First-principles data

ordered Ba₀.₇₅Sr₀.₂₅Po (space group Pm3̄m)
functional: PBEsol+D3
conduction-band effective mass: 0.27 mₑ

Sr2Ti2As2OF2 (space group I4/mmm), (100) surface, 6.0 Å film
functional: DFT (r2SCAN)
surface energy σ: 1.21 J m⁻²

MgZn5O6 (space group C2/m), (100) surface, 12.8 Å film
functional: hybrid DFT (HSE06)
surface energy σ: 0.70 J m⁻²

Li3Ba3SbBi2 (space group P-62m)
functional: hybrid DFT (HSE06)
harmonic average of the effective mass of holes over crystal directions: 0.213 mₑ